Simulation summary

formula	symmetry	case	theory	remark	result
orthorhombic InLiSc2	Cmcm	-	HSE06 hybrid DFT	-	formation energy -0.3 eV/atom
orthorhombic Cd2In2S8Zn3	F222	-2.4% (001) biaxial strain	DFT (PBEsol)	without LO-TO splitting	top zone-centre optical mode 335 cm⁻¹